Calculated properties

According to rev-vdW-DF2, CdInN (P4/nmm) has a DOS within ~0.2 eV of EF of 0.163 states/eV per atom.
According to r2SCAN+D3(BJ), ordered ZrS0.5Se1.25Te0.25 (P3m1) (-1% biaxial strain in the (0001) plane) has a lattice parameter a of 3.737 angstrom, a cell length c of 24.84 angstrom, a ρ_calc of 5.258 g/cm^3, a mean NN distance of 2.657 angstrom, a d_min(Te–first shell) of 2.894 angstrom and a maximum first-shell Te–neighbour separation r_max of 2.894 angstrom.
At the DFT-LDA level, tetragonal pentaerythritol (C5H12O4) (at 4 GPa) shows a CBM effective mass of 0.82 mₑ.
According to rVV10, CsCoS2 (R3m) has a mh* (harmonic average over directions) of 1.984 mₑ.
According to N12-SX, RbLi2BrCl2 (Immm) (-1.6% uniaxial strain along [010]) has a CBM effective mass of 0.41 mₑ.
At the DD-PBE0 level, BeCaO2 (I-42d) (+1.5% biaxial strain in the (001) plane) shows a threshold energy for strong absorption (10 per micrometer) of 8.345 eV, a 589 nm reflectivity of 7.380 %, a refractive index n (λ = 589 nm) of 1.746, an Im(ñ) at 589 nm of 0.000, a refractive index n (λ = 193 nm) of 1.946 and an Im(ñ) at 193 nm of 0.000.
At the r2SCAN meta-GGA level, T′-lanthanum cuprate (+1.6% biaxial strain in the (100) plane) shows a DOS within ~0.2 eV of EF of 0.108 states/eV per atom, an E_strained − E_unstrained of 4.236 meV atom⁻¹ and an average of the two in-plane principal stresses (tension taken as positive) of 3.151 GPa.
According to DFT (PBEsol), Ni3CuO (Pm-3m) has an E_f of -0.15 eV atom⁻¹.
According to DFT (PBEsol), InAl4P2As3 (I-4m2) has a lowest optical phonon frequency at Γ (imaginary shown as negative) of 52.73 cm⁻¹.
At the G0W0+BSE level, Si2SO3 (Cc) (P1 order with 54% unlike pairs) shows an electron–hole binding energy of the lowest direct excitonic state of 1.192 eV, a lowest bright exciton energy of 6.830 eV and a BSE refractive index at 589 nm of 1.694.
According to DFT (PBEsol), Sc2TiO5 (Cmcm) (+1.6% biaxial strain in the (001) plane) has a calculated smallest valence-to-conduction band gap at the same k-point of 3.164 eV.
According to r2SCAN meta-GGA, Mg2AlBiO6 (R3) has a V/N of 10.6 Å^3/atom.